First-principles data

Formula  Symmetry  Functional  Calculated min. direct gap [eV]  Calculated band gap including spin-orbit coupling [eV]
As<sub>3</sub>Ge<sub>3</sub>K  #62  hybrid DFT (HSE06)  1.30  1.16